DFT results

Compound; Space group; Case; Method; Ionization potential (IP) [eV]
GeSiO4 (001) surface; P21; 21.4 Å thick film; r2SCAN; 8.3